First-principles data

compound & case & method & maximum displacement of the primary knock-on atom after a recoil of 18.8 eV [Å] & maximum displacement of the primary knock-on atom after a recoil of 20.6 eV [Å] \\
\hline
InGaAs2 & recoiling In atom, CuAu-ordered zinc blende structure, bonded to 4 As, 144-atom cell at 0 K, kicked about 3° off [100], 56° from pointing at a bonded neighbour, on a line that passes 1.9 Å from the As atom 4.5 Å ahead & r2SCAN molecular dynamics & 5.93 & 6.24 \\